Computed values

Compound, Case, Functional, Remark, Result
clean Si(001)-2×1, "band of the antisymmetric C-H stretch of CH3 bonded to Si (2 modes per cell) at the reacting site after the step SiH3CH3(g) → SiH2CH3* + H* (at neighbouring atoms of two dimers in one row (bare Ge and bare Ge)), 2.4 nm² cell", r²SCAN+rVV10, the product may have lower forms, harmonic wavenumber of the band's lowest mode 3091 cm-1; harmonic wavenumber of the band's highest mode 3103 cm-1
amorphous SiO2 surface model (OH coverage = 4.1 nm⁻²), "band of the N-C stretch of CH3 bonded to N (mixed with the C-C stretch of CH3 bonded to C; 2 modes per cell) at the reacting site after the step O-H* + O-Hf(NEtMe)3* → (O)2Hf(NEtMe)2* + HNEtMe (earlier: Hf(NEtMe)4 binds at O-H and loses NEtMe as HNEtMe), 1.5 nm² per periodic cell", r²SCAN+rVV10, "such values missed their lab check in r2SCAN+rVV10; one small patch, and a learned potential made the glass; the product may have lower forms", harmonic wavenumber of the band's lowest mode 982 cm-1; harmonic wavenumber of the band's highest mode 995 cm-1; harmonic wavenumber (as seen by a field normal to the surface) 984 cm-1; harmonic wavenumber (as seen by a field parallel to the surface) 994 cm-1